DFT results

Ir(cyclo[CCH2CH2CHCHCH2CH2CH])(EtCp) adsorbed on Ir(211) by rev-vdW-DF2 => net adsorbate charge (Bader partitioning of the electron density) -0.27 e, work-function difference between the surface with and without the adsorbate, one adsorbate per 1.82 nm² -1.33 eV, wavenumber of the stiffest harmonic adsorbate mode 3096 1/cm
InGaZnO4 (space group P2/m), vacancy of Zn, Ga and Zn ordered in rows, charge -2, atom: Zn with 5 O at 1.96 to 2.12 Å, 3.1 Å from the defect by r2SCAN => net Bader charge on Zn in the ground state 1.35 e, Δq$_{Bader}$(Zn) relative to the pristine bulk 0.02 e
the gas-phase reaction ZnMe(OSiMe3) → ZnMe + OSiMe3 by a collision-limit estimate on r2SCAN-D4//PBE0-D3(BJ) (remark: not checked against measurements) => upper bound on log10(k∞/s⁻¹) at 200 °C -29.6, upper bound on log10(k∞/s⁻¹) at 300 °C -21.3, upper bound on log10(k∞/s⁻¹) at 400 °C -15.5
a single Au adatom on bare MgO(100), unreacted with the surface by r2SCAN+rVV10 (remark: this method missed its lab check) => binding energy relative to the free atom (positive = bound) 1.34 eV
K/GaS monolayer with one upper-face S monovacancy (one K atom, no substrate) by RPBE on r2SCAN+rVV10 geometries (remark: the same calculation in r2SCAN+rVV10 missed its lab check; may not be converged) => transition-state energy relative to the isolated atom, for passage through the sheet 1.59 eV, energy of the penetration transition state referenced to the adatom on the pristine sheet 2.39 eV
a Si dangling bond (backed by two Ge and one O) near the interface of HfO2/SiO2 on Si0.75Ge0.25(001) strained to Si, 0.4 Å into the Si0.75Ge0.25 from interface 4, the lower (001) face of Si0.75Ge0.25 against SiO2, total charge 0, reaction: among the atoms of Si-H + HCl, a step that breaks Si-H, O-H and Hf-Cl and forms Si-Cl and H-H by RPBE (remark: one path at one site in one model; a more direct path may be much lower; not checked against measurements) => E$_{TS}$ − [E(neutral passivated site) + E(HCl, gas)] 1.12 eV
electron-impact ion-pair formation from gas-phase ZrHCl giving ZrH⁺ and Cl⁻ by CCSD(T)//ωB97X-D3(BJ) (remark: not checked against measurements) => 0 K thermochemical threshold energy 8.34 eV
an isolated pair of neutral N and Kr atoms, lowest electronic state found, positive if the Kr end is positive by scalar-relativistic r2SCAN => permanent dipole moment (PDM) at R = 1.5 Å 3.34 D, permanent dipole moment (PDM) at R = 1.6 Å 3.38 D, permanent dipole moment (PDM) at R = 1.8 Å 3.25 D, permanent dipole moment (PDM) at R = 2 Å 1.15 D, permanent dipole moment (PDM) at R = 2.2 Å 0.87 D, permanent dipole moment (PDM) at R = 2.4 Å 0.57 D